DFT results

- Sb2S3 (P21/m): r²SCAN+rVV10 formation energy -0.29 eV/atom [experiment: Sb2S3 (amorphous): formation enthalpy -151 kJ/mol (298 K, orange form)]
- rubidium nickel tribromide (No. 194): r²SCAN+rVV10 formation energy -1.23 eV/atom
- CoCaF6 (No. 148): r2SCAN formation energy -2.78 eV/atom
- VCoO3 (No. 62): r2SCAN formation energy -2.06 eV/atom
- Pt2Sc (No. 71): r2SCAN formation energy -1.02 eV/atom
- zirconium monobromide (No. 166): PBE formation energy -1.02 eV/atom
- SnCuPd2 (No. 225): r2SCAN formation energy -0.39 eV/atom
- TcAu2Br6 (No. 87): r²SCAN+rVV10 formation energy -0.25 eV/atom
- KCo2Sn2 (I4/mmm): r2SCAN formation energy 0.06 eV/atom
- Pt2Xe3F14 (No. 2): r²SCAN+D4 formation energy -1.06 eV/atom
- AlSr2SbO6 (No. 148): r2SCAN formation energy -2.79 eV/atom
- Ni3K2F12 (No. 115): r²SCAN+U formation energy -2.04 eV/atom
- Sr(OH)F (P4/nmm): r²SCAN+rVV10 formation energy -2.86 eV/atom
- Pt2ReW (No. 63): r2SCAN formation energy -0.21 eV/atom
- Ba5(BO3)3Br (C2221): r2SCAN formation energy -3.00 eV/atom
- Hg4LaBa (No. 191): r2SCAN formation energy -0.60 eV/atom